Formula; Case; Functional; Remark; Reactant-state energy measured from the neutral passivated site and a gas-phase NH3 molecule at infinite separation [eV]; Transition-state energy ETS referenced to the isolated neutral passivated dangling bond and NH3(g) [eV]; Energy of the final state with respect to the neutral passivated site alone and a free NH3 molecule [eV]
trivalent Si center back-bonded to two Si atoms and one O atom near the interface of Si(001)/SiO2/HfO2; 0.6 Å into the Si from interface 1, the upper (001) face of Si against SiO2, total charge 0, reaction: Si-H + NH3 → Si-NH2 + H2; r2SCAN+rVV10; "one path at one site in one model; an end point may not be fully relaxed; not checked against measurements"; 0.15; 1.53; 0.07